First-principles data

According to r²SCAN+rVV10, CoSc7I12 (R-3) has an energy of formation of -1.26 eV per atom. According to r²SCAN+U, Ra2CeUO6 (Fm-3m) has a field gradient Vzz (Ra) of 0.00 ×10²¹ V/m², a field gradient Vzz (Ce) of 0.00 ×10²¹ V/m², a field gradient Vzz (U) of 0.00 ×10²¹ V/m², a field gradient Vzz (O) of -1.97 ×10²¹ V/m², a field gradient's asymmetry (O) of 0.00 and a quadrupole coupling size (O) of 1.22 MHz. According to r²SCAN, sillenite-type Bi12GaO20 has an electrons per atom (filled shells, Bi 6s) of 1.7, a band centre from the Fermi level (filled shells, Bi 6s) of -8.05 eV, an electrons per atom (filled shells, Bi 6p) of 1.4, a band centre from the Fermi level (filled shells, Bi 6p) of -3.29 eV, an electrons per atom (filled shells, Ga 4s) of 0.5 and a band centre from the Fermi level (filled shells, Ga 4s) of -5.05 eV. According to r²SCAN+rVV10, ordered PbSe0.25S0.75 (Cmmm) has a hole mass (along c) of 0.15 m_e, a hole mass (along a) of 0.15 m_e and a hole mass (along b) of 0.18 m_e. At the r²SCAN level, SrAlSn2 (P21/m) shows a colour CIELAB (L*) of 77, a colour CIELAB (a*) of -1, a colour CIELAB (b*) of -6 and a colour CIELAB (C*) of 6. At the r²SCAN level, YHfSn (P4/nmm) shows a reflectance (450 nm) of 48 %, a reflectance (550 nm) of 48 %, a reflectance (633 nm) of 50 % and a reflectance (650 nm) of 49 %. According to r²SCAN, BaMg4Ga2 (Cmmm) has a mean Bader basin volume (Ba) of 28.8 Å³, a mean Bader basin volume (Mg) of 15.3 Å³ and a mean Bader basin volume (Ga) of 42.2 Å³. At the r²SCAN level, Ca5Rh2Ag (I4/mcm) shows a field gradient Vzz (Rh) of -3.18 ×10²¹ V/m², a field gradient's asymmetry (Rh) of 0.18, a field gradient Vzz (Ag) of 1.25 ×10²¹ V/m² and a field gradient's asymmetry (Ag) of 0.00. At the r²SCAN+rVV10 level, AuSb2 (Pnnm) shows an interband ε2 (3 eV) of 14 and an interband ε2 (5 eV) of 5.2. At the r²SCAN level, Sc2ZrO (Cmmm) shows an interband ε2 (0.5 eV) of 59, an interband ε2 (0.75 eV) of 34, an interband ε2 (1 eV) of 36, an interband ε2 (1.25 eV) of 25, an interband ε2 (1.5 eV) of 20 and an interband ε2 (2 eV) of 15. At the r²SCAN level, La3Pd2Cu (P21/m) shows a magnetisation of 0.020 T and a spin polarisation at Fermi level of 9 %. At the r²SCAN+rVV10 level, AgHg2PaBr6 (P-3m1) shows an energy of formation of -0.96 eV per atom.